Calculated properties

r2SCAN run on CdTe in F-43m, in tension along [221], other stresses relaxed finished: length of the most stretched Cd–Te bond at 0% tensile strain = 2.838 Å, length of the most stretched Cd–Te bond at 1% tensile strain = 2.846 Å, length of the most stretched Cd–Te bond at 2.5% tensile strain = 2.857 Å, length of the most stretched Cd–Te bond at 5% tensile strain = 2.883 Å, length of the most stretched Cd–Te bond at 7.5% tensile strain = 2.912 Å, length of the most stretched Cd–Te bond at 10% tensile strain = 2.945 Å